formula, space group, system, functional, remark, result, measured
BaFLaS₂, No. 129, "(100) facet, 8.3 Å film", MS0, -, theoretical smallest valence-to-conduction band gap at the same k-point 1.992 eV, -
Y₂ZrN₃ (yttrium zirconium nitride), No. 164, "(101̄0) facet, 5.8 Å film", vdW-DF3-opt2, doubtful: it includes the strain energy of another functional's geometry, surface formation energy 2.44 J m-2, -
Y-Nb-Ru compound YNb₂Ru₃, No. 123, "neutral Ru_{Nb}, 24-atom cell", WC, -, average DOS within approximately ±0.4 eV of the Fermi level 0.882 states/eV per atom, -
Ta-Sn compound TaSn₂, No. 70, "(100) facet, 8.4 Å film", r²SCAN, -, surface formation energy 1.43 J m-2, -
Rb2MnCl4, I4/mmm, "I substituting for Cl (next to 1 Mn), 1 in 16", r2SCAN+rVV10, doubtful: it includes the strain energy of another functional's geometry, substitutional energy 0.92 eV, -
Pb₃Se₂Te, No. 10, "(110) facet, 3.8 Å film", HSE, -, surface formation energy 0.41 J m-2, -
Nb-In compound Nb₃In, No. 123, "Ga_{In}, 1 in 8", HSE, -, substitutional energy -0.38 eV, -
Nb-Pd compound NbPd₄, No. 87, "(100) facet, 6.2 Å film", HSE, -, vacuum work function 4.36 eV, -
CuO₈P₂Zn₂, No. 2, "neutral V_{Zn}, 26-atom cell", GGA-PBEsol, -, theoretical widest band gap in the vicinity of the Fermi level 3.223 eV; theoretical E_LUMO − E_HOMO 0.463 eV, -
zinc-blende InP, No. 216, "(110) facet, 14.5 Å film", mBEEF, -, IP 5.62 eV, "ionisation energy = 5.69 eV (zincblende, (110) face, 300 K, photoemission)"
FeBi₂SnO₆ (iron bismuth tin oxide), No. 14, "(010) facet, 12.0 Å film", GGA-PBEsol, -, net magnetization 0.40 μB/atom, -
Ca₂Pt₃AlSi₄ (calcium platinum aluminum silicide), No. 21, "Ir_{Pt} (4-fold site), 1 in 9", r²SCAN, -, average DOS within approximately ±0.4 eV of the Fermi level 0.359 states/eV per atom, -